First-principles data

added P atom in a-Ta4N5, seeded in the largest open-volume sites and relaxed, site-averaged
functional: PBEsol on r2SCAN geometries
remark: the same calculation in r2SCAN missed its lab check; a learned potential made the glass; some hops don't start from their lowest state; some hops end in hardly any well; an estimate, as the glass settled further at some sites; single hops understate the barrier to diffusion
solution energy at the easiest hop's saddle (against bulk P): 1.52 eV

perovskite-type BaTiO3 in which 1 Ba are replaced by La and 1 Ba by K, per 8 formula units, most stable configuration found, fully relaxed, monoclinic Cm, pseudocubic a ≤ b ≤ c
functional: PBEsol on r2SCAN+rVV10 geometries
remark: not checked against measurements
mean Born effective charge of O along a: -3.08 e
mean Born effective charge of O along b: -3.08 e
mean Born effective charge of O along c: -3.03 e

amorphous In-Ga-Zn-O (In:Ga:Zn = 5:1:3), Zn atom (bonded to 5 O; 3.07 Å from the defect) at interstitial H (charge +1; as a hydroxyl; nearest metals Zn at 2.4 Å, Zn at 2.5 Å, Zn at 2.5 Å, In at 2.6 Å and In at 2.7 Å)
functional: HSE06 on r2SCAN geometries
remark: such values missed their lab check; a learned potential made the glass; the structure isn't a minimum in HSE06; includes a lasting rearrangement of the glass
quadrupole coupling C_Q of ⁶⁷Zn: 14.1 MHz

wurtzite GaN [P63mc], complex formed by Ca incorporated on the Ga sublattice and a vacant Ga site, spin magnetic moments of 1 and 0 μB in charge states +1 and 0, respectively
functional: HSE
remark: the same atoms are lower as another defect
transition level above valence band (+1/0): 0.93 eV
transition level below conduction band (+1/0): 2.29 eV

an O vacancy with added N near the interface of amorphous Al2O3 on ZnO(11-20), 0.5 Å into the amorphous Al2O3 from interface 1
functional: HSE
remark: one site in one model
net spin moment (charge state +2): 1 μB
length of the N atom's shortest bond, to O (charge state +2): 1.363 Å
intrinsic atomic orbital (IAO) charge of the N atom (charge state +2): -0.49 e
largest Hirshfeld spin of one atom, on N (charge state +2): 0.66 μB

conversion of adsorbed H2O to adsorbed OH plus adsorbed hydrogen on Rh(211) covered beforehand by 1.7 hfac per nm², 1.78 nm² cell, hfac: hexafluoroacetylacetonate
functional: rev-vdW-DF2
remark: this method missed its lab check on clean surfaces' barriers; the layer has a lower arrangement that the search missed; counts from the reactant's rearranged layer; the search may have missed a lower arrangement of the layer
reverse activation barrier from the separately adsorbed products: 1.17 eV

orthorhombic Pca21 ZrO2 in which Al atoms clustered next to one another take 12.5% of the metal sites and 3.12% of the O atoms are removed to balance the charge, uniform P → −P switching, polar ↔ spacer layer conversion, unstressed Zr28Al4O62 cell
functional: HSE06 on r2SCAN+rVV10 geometries
computed band gap (at the transition state): 5.14 eV

the reaction SiHCl3* → SiHCl2* + Cl* on Si-terminated tetragonal MoSi2(112) precovered with 16.9 Si per nm², 1.24 nm² cell
functional: harmonic transition-state theory on RPBE//rev-vdW-DF2
remark: the layer has a lower arrangement that the search missed; the surface itself rearranges; counts from the reactant's rearranged layer; the top may be too high, as its layer is in a higher form than the reactant's
log10 of the reaction probability per collision from the gas (300 °C): -12.6

amorphous In-Ga-Zn-O (In:Ga:Zn = 1:4:1), O atom (bonded to 1 In and 2 Ga; 2.73 Å from the defect) at an O vacancy with one H 3.1 Å away (charge -1; as H on metal; the missing O was bonded to 3 Ga; the metals nearest to the vacant site are Ga at 1.6 Å, Ga at 2.3 Å, Ga at 2.6 Å, Ga at 3.0 Å and Zn at 3.2 Å)
functional: r²SCAN
remark: such values missed their lab check; a learned potential made the glass; it may ionize in a larger cell; metals trap two of the electrons, and in HSE06 such forms are almost never as stable as charge +1; includes a lasting rearrangement of the glass
quadrupole coupling C_Q of ¹⁷O: 4.55 MHz
field-gradient asymmetry η: 0.62

orthorhombic Si2CN4 [Aea2], Cd incorporated on the C sublattice
functional: HSE
distance from the Cd atom to its nearest neighbour, N (charge +1): 2.33 Å
displacement of the Cd atom from the lattice site (charge +1): 1.23 Å
distance from the Cd atom to its nearest neighbour, Si (charge 0): 2.67 Å
displacement of the Cd atom from the lattice site (charge 0): 0.42 Å
distance from the Cd atom to its nearest neighbour, N (charge -2): 2.00 Å
displacement of the Cd atom from the lattice site (charge -2): 0.86 Å

amorphous Ga-Zn oxide (Ga:Zn = 1:2), O atom (bonded to 1 Ga and 2 Zn; 3.13 Å from the defect) at an O vacancy holding two H (charge 0; as two H on metals; the missing O was bonded to 1 Ga and 3 Zn; nearest metals Ga at 1.7 Å, Zn at 2.2 Å, Zn at 2.4 Å, Zn at 2.5 Å and Zn at 3.3 Å)
functional: LAK on r2SCAN geometries
remark: such values missed their lab check; a learned potential made the glass; includes a lasting rearrangement of the glass
quadrupole coupling C_Q of ¹⁷O: 4.36 MHz

bare Ru(0001), band of the antisymmetric W-F stretch of F bonded to Ru and W (the lower in wavenumber of 2 such; one mode per cell) at the reacting site after the step WF6 → WF5* + F*, 1.0 nm² cell
functional: rev-vdW-DF2
remark: the product may have lower forms
mean length of the stretching bonds: 2.033 Å

clean Ta(110), Si atom (in H3NSi3; bonded to H and N, and to 2 Ta of the surface) of reacted trisilylamine (split into H3NSi3 (on Ta) and 6 × H (on Ta)), coverage 0.81 × 10¹⁴ cm⁻²
functional: PBEsol ΔSCF on r2SCAN+rVV10 geometries
remark: its lab check passed, but had no case like this; other products may be lower
core-level Si 2p3/2 binding energy (from the Fermi level, calibrated to one measured line): 99.60 eV

aqueous oxidation of the Si-Sb bond of Si(OH)3-SbH2 (a cluster model of antimony-doped silicon) by H2O2, reactants plus 3 explicit H2O, etchant conc. 1 M, multistep oxidative route
functional: ωB97M-V/C-PCM//B3LYP-D4
remark: this method missed its lab check; the change with temperature is unreliable
log10 of the Eyring rate per bond in s⁻¹ (80 °C, 1 mol/L of etchant): -3.4

Si-I, complex formed by substitutional Au and a Li interstitial defect, charge -1, spin 1/2, about C1 symmetry, nucleus: Si with 4 Si at 2.36 to 2.37 Å, 5.85 Å from the atom with the most spin
functional: r2SCAN on HSE06 geometries
net spin on the atom (in its Voronoi cell): 0.035 electrons

adsorbate-free Si0.25Ge0.75(001)-2×1, band of the Si-H stretch of SiH2 bonded to C and Si (2 modes per cell) at the reacting site after the step SiH3CH3(g) → SiH2CH3* + H* (at the two atoms of one dimer (bare Si and bare Si)), simulation cell of 2.5 nm²
functional: rev-vdW-DF2
remark: the product may have lower forms
harmonic wavenumber (intensity-weighted mean): 2104 cm-1

Sc-doped monoclinic ZrO2 (P21/c) with Sc on 12.5% of cation sites and charge-compensating vacancies on 3.12% of O sites, epitaxial constraint: polar phase (001), biaxial strain -2%, orientation of lowest energy for this phase, 1 SQS, Zr28Sc4O62
functional: r2SCAN+rVV10
remark: not checked against measurements; the polar phase is strongly distorted
energy relative to the polar Pca21 film: -8.0 meV per formula unit

clean m-ZrO2(-111), Si atom (bonded to 2 H and I, and to O of the surface) of intact adsorbed SiH2I2, coverage 0.75 × 10¹⁴ cm⁻²
functional: HSE06 ΔSCF on r2SCAN+rVV10 geometries
remark: its lab check passed, but had no case like this; partly dissociated, with a bond stretched by over 18%; at best metastable, as a reacted form is lower
core-level Si 2p3/2 binding energy (from the vacuum level of the adsorbate-free surface, calibrated to one measured line): 106.86 eV

bare Co(0001), C atom (bonded to H, C and N; one of 2 alike) of intact adsorbed 1,3-dimethylimidazol-2-ylidene, coverage 1.19 per nm²
functional: r2SCAN on r2SCAN+rVV10 geometries
Bader charge of C (ground state): 0.38 e

(100)-oriented anatase TiO2/SnO2 superlattice, 2 and 1 cation planes in turn, stress-free, space group Imma, the ideal anatase cell's axes
functional: PBEsol on r2SCAN+rVV10 geometries
remark: this method missed its lab check
optical permittivity along a: 5.73
optical permittivity along b: 5.55
optical permittivity along c: 5.51

splitting of adsorbed SiF4 into adsorbed SiF3 and one fluorine adatom on Si-terminated Mo3Si(110) with silicon predeposited at an areal density of 14.8 atoms/nm², A = 1.35 nm²
functional: harmonic transition-state theory on r2SCAN+rVV10//rev-vdW-DF2
remark: the same calculation in rev-vdW-DF2 missed its lab check on clean surfaces' barriers; the surface itself rearranges; the layer rearranges into a higher form than its reference, and a lower one may exist; an adsorbed state may be short-lived; the layer has a lower arrangement that the search missed
log10 of the backward rate constant in s⁻¹ (300 °C, per site at unit coverages): -0.3

single-layer WS2 with an amorphous HfO2 overlayer, O atom (bonded to 3 Hf at 2.01 to 2.28 Å; 2.4 Å from the defect's centre; 3.7 Å into the amorphous HfO2 from the interface) at an O vacancy (charge +2; 2.1 Å into the amorphous HfO2 from the interface) in a stack
functional: HSE06 ΔSCF on HSE06+D3(BJ) geometries
remark: atoms' shifts narrowly missed their lab check; one small model of the interface; includes a wider rearrangement of the stack
core-level O 1s binding-energy shift (relative to the same atom without the defect): 0.80 eV

diamond-cubic Ge [Fd-3m], complex formed by substitutional Bi and substitutional P, lowest formation energy configuration for each q
functional: DD-r2SCAN
relaxation volume (charge 0): 12.5 Å³
slope of the formation energy with tensile biaxial strain in the (001) plane (charge 0): -75 meV/%
slope of the formation energy with tensile strain under uniaxial stress along [110] (charge 0, minimum over orientations): -62 meV/%
slope of the formation energy with tensile strain under uniaxial stress along [110] (charge 0, maximum over orientations): -12 meV/%

monoclinic-phase HfO2 (-111), bare prior to replacing O with 2 Br (5.3 per square nanometre), recoil ejection of HfBr2 from the surface, outward normal recoil of the whole HfBr2 group, 3 Hf-Br and 1 Hf-O bonds to the surface, Hf 2.07 Å below the highest atom, 1.31 nm² cell at 0 K
functional: RPBE on r2SCAN geometries
remark: not checked against measurements
frozen-atom removal energy (to take neutral HfBr2 far away with every atom frozen): 9.63 eV

amorphous oxide of In and Ga in the atomic ratio 3:1, H atom (neighbours In at 1.99 Å (which has 3 O), In at 2.09 Å (5 O), In at 2.31 Å (5 O); nearest O at 2.42 and 2.48 Å) at an O vacancy with one H 2.6 Å away (charge -1; as H on metal; the missing O was bonded to 3 In; the metals nearest to the vacant site are In at 1.6 Å, In at 2.2 Å, In at 2.5 Å, In at 2.8 Å and Ga at 3.0 Å)
functional: HSE06 on r2SCAN geometries
remark: such values missed their lab check, which had only other elements; a learned potential made the glass; it may ionize in a larger cell; metals trap two of the electrons, and in HSE06 such forms are almost never as stable as charge +1
quadrupole coupling C_Q of ²H: -0.030 MHz
field-gradient asymmetry η: 0.71

the aqueous oxidation of the Si-Si bond of Si(OH)-Si at a corner of a ten-atom cage cut from silicon and capped with H, as on a (111) face (a cluster model of silicon) by H2SO5, 3 further explicit waters, etchant at 1 mol/L, its parts already together, multistep oxidation
functional: ωB97M-V/C-PCM//B3LYP-D4
remark: this method missed its lab check; the change with temperature is unreliable
log10 of the Eyring rate per bond in s⁻¹ (80 °C, 1 mol/L of preassociated etchant): -3.4
log10 of the Eyring rate per bond in s⁻¹ (130 °C, 1 mol/L of preassociated etchant): -2.6

V_O–2H complex near the a-HfO2/monolayer MoS2 interface, in the amorphous HfO2, 1.1 Å away from interface 1
functional: HSE06+D3(BJ)
remark: one site in one model; the defect moves or rebonds away from this site; a lower structure may be missing; the passivant doesn't stay bonded at the defect; not checked against measurements
passivation reaction energy (negative if exothermic) exchanging atoms with H2 molecules (Fermi level at mid-gap of monolayer MoS2): -2.03 eV

reaction Ir(CH2CHCHCH2)(Cp)* → Ir(cyclo[CCHCHCHCH])(CH2CHCHCH2)* + H* on Ir(111) precovered with 1.9 (Cp) per nm², A = 1.61 nm²
functional: r2SCAN+rVV10//rev-vdW-DF2
remark: the same calculation in rev-vdW-DF2 missed its lab check on clean surfaces' barriers; the layer has a lower arrangement that the search missed
activation barrier from the adsorbed reactant: 0.24 eV

3C-GaP, complex formed by O incorporated on the P sublattice and S incorporated on the P sublattice, charge +1, spin 1/2, about Cs symmetry, nucleus: O with 3 Ga at 2.00 to 2.01 Å, part of the defect, 2.84 Å from the atom with the most spin
functional: PBEsol on HSE06 geometries
remark: this charge is never the stable one
isotropic ¹⁷O hyperfine coupling a: -145 MHz
axial ¹⁷O hyperfine coupling b (A∥ = a + 2b): -8.67 MHz
quadrupole coupling eQVzz/h of ¹⁷O: 5.78 MHz
net spin on the atom (in its Voronoi cell): 0.102 electrons

the gas-phase ligand exchange InHCl2 + BH3 → InH2Cl + BH2Cl
functional: collision-limit rate theory on CCSD(T)//ωB97X-D3(BJ)
remark: not checked against measurements; no saddle was found, and the real rate may be far lower
log10 of an upper bound on the rate constant in cm³ molecule⁻¹ s⁻¹ (100 °C, high-pressure limit): -10.6
log10 of an upper bound on the rate constant in cm³ molecule⁻¹ s⁻¹ (200 °C, high-pressure limit): -10.2
log10 of an upper bound on the rate constant in cm³ molecule⁻¹ s⁻¹ (300 °C, high-pressure limit): -10.0
log10 of an upper bound on the rate constant in cm³ molecule⁻¹ s⁻¹ (400 °C, high-pressure limit): -9.8

zinc-blende GaAs [F-43m], interstitial W, charge +1, spin 1/2, about C3v symmetry, nucleus: W with 4 Ga at 2.57 to 2.74 Å and 6 As at 2.78 to 2.89 Å, part of the defect and with the most spin
functional: DD-PBE0 on HSE06 geometries
remark: transition-metal guests' couplings missed their lab check; much of the isotropic part may be the PAW potential's error; the PAW potential made test molecules' isotropic parts too large; the orbital term is left out, and may be large; the isotropic part lacks core polarization
isotropic ¹⁸³W hyperfine coupling a: -62.1 MHz

zinc-blende InP, complex formed by Mg incorporated on the In sublattice and a P antisite on the In site, charge -1, C1 symmetry, local vibrational mode: the 3rd highest of 14 found about its light atoms
functional: RPBE at r2SCAN's lattice
remark: further local modes may be missing
harmonic wavenumber (64-site cell, one k-point): 379 cm-1